Simulation summary

Calculations on N on O's site next to Ti on Mg's site in MgO (space group Fm-3m) (charge +2, spin 1/2, about C2v symmetry, nucleus: Mg with 5 O at 2.06 to 2.10 Å and 1 N at 2.25 Å, 2.25 Å from the atom with the most spin) with DD-PBE0 on HSE06 geometries yield a quadrupole coupling eQVzz/h of ²⁵Mg of 1.41 MHz and a net spin on the atom (in its Voronoi cell) of -0.003 electrons.